DFT results

1. aqueous [Co(C2H3O2)2(H2O)4]⁺, octahedral, singlet, ligand bound by 2 carboxyl O; ligand, in any protonation state: acetate: ωB97M-V/SMD//B3LYP-D4 with no outer waters Wiberg bond order, Co–carboxyl O (minimum) 0.41, largest Wiberg bond index between Co and a carboxyl O of the ligand 0.44, lowest Co–OH2 Wiberg bond index 0.29, max. WBI(Co–OH2) 0.39